Simulation summary

Formula & Symmetry & System & Method & Result \\
\hline
Mo$_2$TiSi$_3$ & Amm2, no. 38 & [010] axis strained uniaxially by -1.5% & r²SCAN & longest Mo bond length in the first coordination shell 3.205 angstrom; average Poisson strain 0.339 % \\
wurtzite-derived Zn$_3$MoN$_4$ & - & -2% (001) biaxial strain & r²SCAN & longest Mo bond length in the first coordination shell 1.865 angstrom; strain component in the direction normal to (001) 1.554 % \\